r²SCAN+D3(BJ) gives the point defect Br_S (site 2 of 10) in VZr₂Hf₂S₁₀ (No. 156) (1 of 30 replaced) (remark: doubtful: the moment doesn't fit the electron count, so bands are partly filled on this k-mesh) a net spin magnetisation per cell of 2.809 μB and a largest atomic spin magnetic moment of 1.315 μB.

r2SCAN meta-GGA predicts that the point defect W_Ta (10-fold site) in RuTa₂Si₂ (No. 12) (1 of 12 replaced) has a DOS within ~0.4 eV of EF of 0.424 states/eV per atom.

HISS gives a neutral S vacancy (site 2 of 5) in Sn4PtS10 (P-3m1) (45-atom cell) a calculated largest gap near EF of 1.698 eV and a calculated HOMO-LUMO gap of 1.698 eV.

r2SCAN meta-GGA gives H substituting for O (4-fold site) in orthorhombic LaTiO3 (Pnma) (1 in 24) a cell parameter a of 5.613 angstrom, a unit-cell parameter b of 7.840 angstrom, a c-axis lattice parameter of 5.573 angstrom, an average of the 2 shortest interatomic distances from the doping site of 1.945 angstrom and a lattice volume change on a per-atom basis of -0.194 %.

AM05 gives Pb substituting for Ge (8-fold site) in Ca5Ge3 (I4/mcm) (1 in 12) a DOS within ~0.4 eV of EF of 0.514 states/eV per atom.

r2SCAN meta-GGA gives the point defect Ga_Cu in Sn₃Cu₂AuPd₆ (No. 47) (12.5% Ga-doped) a cell parameter a of 3.785 angstrom, a unit-cell parameter b of 4.130 angstrom, a c-axis lattice parameter of 12.26 angstrom, an average of the 12 shortest interatomic distances from the doping site of 2.806 angstrom and a lattice volume change on a per-atom basis of 0.773 %.

HSE06+D3 predicts that a free-standing 2D crystal of CdClI (No. 11) (number of layers: 3) has an ionisation energy of 7.1 eV.

r2SCAN meta-GGA predicts that Co substituting for Cu (site 5 of 5) in PtCu5 (Cm) (1 in 30) has a cell parameter a of 9.445 angstrom, a unit-cell parameter b of 2.697 angstrom, a c-axis lattice parameter of 6.027 angstrom, an average of the 12 shortest interatomic distances from the doping site of 2.608 angstrom and a lattice volume change on a per-atom basis of 0.086 %.

HSE06 hybrid DFT gives the AlGa₂PtLa (100) surface (No. 44) (12.8 Å thick) a DOS within ~0.2 eV of EF of 0.439 states/eV per atom.

GGA-PBEsol predicts that a neutral Os vacancy in NbOsSb (F-43m) (24-atom cell) has a calculated HOMO-LUMO gap of 0.000 eV.

HSE06 hybrid DFT predicts that the neutral point defect V_Ni (next to 8 Al, 2 Co and 4 Rh) in Al₇Ni₃CoRh₃ (No. 1) (28-atom cell, μi = μi(pure element)) (remark: doubtful: it includes the strain energy of another functional's geometry) has an E_form of 1.0 eV.

rVV10 predicts that the Ni₂Ir (001) surface (No. 139) (5.1 Å thick) (remark: doubtful) has a DOS within ~0.2 eV of EF of 1.961 states/eV per atom.

r2SCAN meta-GGA predicts that a (110) slab of LaO (lanthanum monoxide) (No. 217) (10.5 Å thick) has an E_vac − EF of 2.3 eV.

vdW-DF2 gives the ordered MnCoSi₀.₅Ge₀.₅ (11-20) surface (No. 187) (4.0 Å thick) an E_vac − EF of 4.9 eV.

rVV10 predicts that ordered MgSnP₁.₅As₀.₅ (No. 5) has a calculated largest gap near EF of 1.000 eV and a calculated HOMO-LUMO gap of 1.000 eV.

PET-MAD-S 1.6 (machine-learned potential) gives the PbCs₂Cl₂At₂ (100) surface (No. 139) (11.3 Å thick) an E_surf of 0.1 J m⁻².

r2SCAN meta-GGA gives the neutral point defect V_N in CoLiCs₂C₆N₆ (No. 225) (periodic cell with 32 atoms) a mean radial displacement of the defect's first coordination shell (positive outward) of -0.020 angstrom and a largest displacement of a host atom of 0.115 angstrom.

GFN1-xTB (tight binding) predicts that the point defect W_Mo (next to 4 S and 2 Se) in VMo₃S₄Se₄ (No. 44) (1 of 6 replaced) (remark: doubtful: it relaxed to a cell whose proportions differ from the given one's by over 8%) has a DOS within ~0.4 eV of EF of 0.497 states/eV per atom.

PBEsol+D3(BJ) gives the neutral point defect Znᵢ in ordered Mg₀.₅Zn₀.₅S₀.₇₅Te₀.₂₅ (No. 156) (periodic cell with 32 atoms) (remark: doubtful) a net spin magnetisation per cell of 0.000 μB and a largest atomic spin magnetic moment of 0.000 μB.

r2SCAN meta-GGA gives CaBe2P2 (P-3m1) a calculated lowest direct bandgap of 1.748 eV.

rev-vdW-DF2 predicts that Ba3GaO5 (I4/mcm) has a DOS within ~0.4 eV of EF of 1.071 states/eV per atom.

DFT-LDA gives a neutral B interstitial in ZrCrB (P4/nmm) (24-atom cell) a DOS within ~0.4 eV of EF of 0.527 states/eV per atom.

r2SCAN meta-GGA gives PdTa₄ (No. 69) a volume of 17 Å³ per atom.

PET-OMat-S (machine-learned potential) predicts that the MnMgF₄ (010) surface (No. 15) (10.8 Å thick) has an E_surf of 0.4 J m⁻².

HSE06 hybrid DFT gives a neutral Si-on-Te antisite in a sheet of Si2Te3 (30-atom cell, Si-rich) (remark: doubtful: it includes the strain energy of another functional's geometry) an E_form of 1.7 eV.

In experiments on Ga0.75Al0.25As (alloy, F-43m), the band gap is 1.81 eV (film, 300 K, direct, reflectivity). HSE06@PBE gives Ga3AlAs4 (Pmm2) a calculated largest gap near EF of 1.476 eV and a calculated HOMO-LUMO gap of 1.476 eV.

PET-OMat-S (machine-learned potential) gives CrMo₂Nb₃C₅N (No. 8) (remark: not the ground state) a vt (polycrystal) of 4.376 km/s and a ΘD (elastic) of 655.0 K.

HSE06 hybrid DFT predicts that the point defect Al_In (site 4 of 6) in ordered InP₀.₅Sb₀.₅ (No. 6) (1 of 12 replaced) has a calculated largest gap near EF of 0.416 eV and a calculated HOMO-LUMO gap of 0.416 eV.

r2SCAN meta-GGA predicts that Al₄Ga₃N₃As₄ (No. 44) has a ΔEf of -0.5 eV/atom.

GGA-PBEsol predicts that the point defect C_N (next to 3 Nb and 3 Ta) in VNbTaN₃ (No. 156) (16.7% C-doped) has a DOS within ~0.4 eV of EF of 0.325 states/eV per atom.

PBE0@PBE predicts that a free-standing 2D crystal of ordered W₀.₅Mo₀.₅S₁.₅Se₀.₅ (No. 6) (number of layers: 2) (remark: doubtful) has a CBM depth below vacuum of 3.8 eV.

HSEsol gives the Ni₅Ge (110) surface (No. 67) (4.0 Å thick) (remark: doubtful) an E_vac − EF of 4.7 eV.